Q: What does PBEsol ΔSCF on r2SCAN+rVV10 geometries give for a C atom (bonded to 2 H, N and C; one of 2 alike) of intact adsorbed SiH3(NEt2) on amorphous HfO$_2$ surface with OH at an areal density of 6.7 nm⁻² (adsorbed at an areal density of 0.84/nm²) (remark: not checked against measurements; one small patch, and a learned potential made the glass)?
A: The core-level C 1s binding-energy shift (relative to C bonded to 2 H, N and C in gaseous SiH3(NEt2)) is -1.08 eV.

Q: What does PBEsol ΔSCF on r2SCAN+rVV10 geometries give for a C atom (in C4H11GaN2; bonded to 2 H and N) of the adsorbed product of the step O-Ga(NMe2)2* + H → O-Ga(NMe2)(NMeCH2)* + H2 (earlier: Ga(NMe2)3 monomer binds at O-H and loses NMe2 as HNMe2) on α-cristobalite SiO$_2$ (101) with silanol number α$_{OH}$ = 4.9 nm⁻² (single silanols) (adsorbed at an areal density of 0.61/nm²) (remark: not checked against measurements; the product may have lower forms)?
A: The core-level C 1s binding-energy shift (relative to C bonded to 3 H and N in gaseous Ga(NMe2)3) is -0.74 eV.